hybrid DFT (HSE06) run on NaZr2N3 (I4/mmm) finished: theoretical electronic band gap = 2.42 eV
DFT (r2SCAN) run on Li6 N4 Zn3 (P3̄m1, #164) finished: volumetric mass density = 3.82 g/cc, ΔE vs. competing phases = 26 meV atom⁻¹, atomization energy per atom = 2.95 eV per atom
DFT (r2SCAN) run on C15 HfW₂(311) surface (Fd3̄m, #227) finished: vacuum work function = 4.02 eV
r2SCAN+rVV10 run on rocksalt CsF finished: volumetric mass density = 4.78 g/cc, ΔE vs. competing phases = -358 meV atom⁻¹, atomization energy per atom = 3.74 eV per atom; vs experiment: density 4.64 g/cm³ (single crystal), cohesive energy 171.5 kcal/mol
hybrid DFT (HSE06) run on P1 S1 Se2 Zn1 (C2/m, #12) finished: total magnetic moment per atom = 0.00 μB/atom
DFT (r2SCAN) run on GeTa2O6 (P-1) finished: volume per atom = 12.6 Å³ per atom
an optimally tuned hybrid (PBE-based) run on Ruddlesden-Popper Sr₂TiO₄ (I4/mmm, #139) finished: short-range HFX fraction α_SR (tuned) = 23.2 %, position variance ⟨r²⟩ − ⟨r⟩² of the tuning Wannier function = 1.35 Å²
r2SCAN+rVV10 run on Cs1 Cu3 Ge4 S12 Si3 (P4̄3n, #218) finished: volume per atom = 21.1 Å³ per atom
r2SCAN+rVV10 run on Zn₂SiO₄-I finished: total magnetic moment per atom = 0.00 μB/atom
a hydrogen-like model (on r2SCAN+rVV10's band mass) run on Dy4 In3 Se8 Tl1 (P6̄m2, #187), H in an interstitial position (remark: a hydrogen-like estimate; 4f levels left out) finished: ionization energy of the deepest defect level, measured from the nearer band edge = 0.01 eV, E_A − E_V = 0.01 eV
DFT (r2SCAN) run on Co3 Ga1 Rh12 (Im3̄m, #229), H in an interstitial position finished: binding energy E_b of one inserted H atom = -0.09 eV, relaxation volume Ω_rel of an interstitial hydrogen atom = 2.7 Å^3, Δμ_tot of the cell upon incorporation of a single H atom = -0.59 μB, drop in the cell's total magnetization with one H atom added = 0.59 μB
hybrid DFT (HSE06) run on Ac3 Cu3 P4 (R3̄m, #166) finished: theoretical electronic band gap = 0.20 eV